Calculated properties

When Ga at the Σ5 (210)[001] symmetric tilt grain boundary in fcc Ag (substituting for Ag 0.4 Å from the boundary plane, one solute atom per 0.75 nm²) is calculated with r2SCAN (remark: this method missed its lab check), the segregation energy from a substitutional site in bulk Ag (negative if bound) is -0.28 eV.